Simulation summary

| Formula | System | Method | Remark | Result |
|---|---|---|---|---|
| BCl3 adsorbed on diamond(100)-(2×1) with one H on each dimer atom | adsorbed without dissociation, 0.99/nm² | r2SCAN+rVV10 | - | slab deformation energy 0.00 eV; adsorbate preparation energy 0.00 eV; interaction energy of the deformed adsorbate and surface -0.33 eV; nonlocal correlation contribution to the adsorption energy (dispersion) -0.26 eV; change in zero-point energy upon adsorption 0.01 eV; harmonic wavenumber of the highest-frequency adsorbate mode 946 cm⁻¹ |
| MeOH adsorbed on Co(0001), with a full layer of H in fcc hollows | coverage 1.19 per nm², intact | r2SCAN+rVV10 | - | slab deformation energy 0.01 eV; adsorbate preparation energy 0.00 eV; interaction energy of the deformed adsorbate and surface -0.28 eV; nonlocal correlation contribution to the adsorption energy (dispersion) -0.17 eV; change in zero-point energy upon adsorption 0.02 eV; harmonic wavenumber of the highest-frequency adsorbate mode 3794 cm⁻¹ |
| AsH3 adsorption on the bare alpha-quartz SiO2(0001) slab capped by siloxane bridges | adsorbed without dissociation, 0.70/nm² | r2SCAN+rVV10 | - | slab deformation energy 0.00 eV; adsorbate preparation energy 0.00 eV; interaction energy of the deformed adsorbate and surface -0.17 eV; nonlocal correlation contribution to the adsorption energy (dispersion) -0.12 eV; change in zero-point energy upon adsorption 0.03 eV; harmonic wavenumber of the highest-frequency adsorbate mode 2203 cm⁻¹ |
| hexafluorobutadiene adsorbed on bare amorphous InGaZnO4 | coverage 0.86 per nm², intact | r2SCAN+rVV10 | one small patch, and a learned potential made the glass; a bond of the surface opens | slab deformation energy 6.08 eV; adsorbate preparation energy 7.37 eV; interaction energy of the deformed adsorbate and surface -16.72 eV; nonlocal correlation contribution to the adsorption energy (dispersion) -0.58 eV |
| C2H6/Si(111):H, with each top-layer Si bonded to a single H | adsorbed without dissociation, 0.87/nm² | r2SCAN+rVV10 | - | slab deformation energy 0.00 eV; adsorbate preparation energy 0.00 eV; interaction energy of the deformed adsorbate and surface -0.14 eV; nonlocal correlation contribution to the adsorption energy (dispersion) -0.12 eV |
| Si(OEt)4 adsorbed on bare rutile SnO2(110) | adsorbed without dissociation, 0.78/nm² | r2SCAN+rVV10 | at best metastable, as a reacted form is lower in r2SCAN+rVV10 | slab deformation energy 0.39 eV; adsorbate preparation energy 0.57 eV; interaction energy of the deformed adsorbate and surface -3.71 eV; nonlocal correlation contribution to the adsorption energy (dispersion) -0.88 eV |
| NH3 adsorbed on bare C54-TiSi2(001) | coverage 0.64 per nm², intact | r2SCAN+rVV10 | the thin slab distorts; the surface is metastable, as it has a lower form | slab deformation energy 0.05 eV; adsorbate preparation energy 0.01 eV; interaction energy of the deformed adsorbate and surface -1.42 eV; nonlocal correlation contribution to the adsorption energy (dispersion) -0.14 eV; change in zero-point energy upon adsorption 0.10 eV; harmonic wavenumber of the highest-frequency adsorbate mode 3561 cm⁻¹ |
| InMe3 adsorbed on hydroxylated bixbyite In2O3(111), with 3.4 bridging OH per nm² | coverage 0.56 per nm², intact | r2SCAN+rVV10 | at best metastable, as a reacted form is lower in r2SCAN+rVV10 | slab deformation energy 0.13 eV; adsorbate preparation energy 0.26 eV; interaction energy of the deformed adsorbate and surface -1.95 eV; nonlocal correlation contribution to the adsorption energy (dispersion) -0.46 eV |